| crystal | space group | method | shear modulus [GPa] | Young's modulus (Y) [GPa] |
|---|---|---|---|---|
| Hf15O32Pd | C2 | r2SCAN | 81 | 212 |